crystal & space group & system & functional & remark & formation energy [eV/atom] \\
\hline
Sn₂Ge₂Se₂TeS & Pm & 1/1 SL & r2SCAN+rVV10 & - & -0.31 \\
Al2TeSe & - & sheet & r2SCAN+D3(BJ) & doubtful: it includes the strain energy of another functional's geometry & -0.54 \\
HfTiWMoSi4 & Pmm2 & 1 + 1 superlattice & DFT-PBE & doubtful: it includes the strain energy of another functional's geometry & -0.28 \\
ScAlB2N4 & P3m1 & 1 + 1 superlattice & PET-MAD-S 1.6 (machine-learned potential) & - & -0.95 \\